Ti on the Hf site in monoclinic hafnium dioxide (P2<sub>1</sub>/c) (net spin 0 μB at charge 0 and 1 μB at charge -1) was studied in DD-r²SCAN (remark: the host also self-traps holes; such barriers missed their lab check, and real ones can be far lower), where its E<sub>b</sub> (Marcus), hole capture, q = -1 equals 2.08 eV.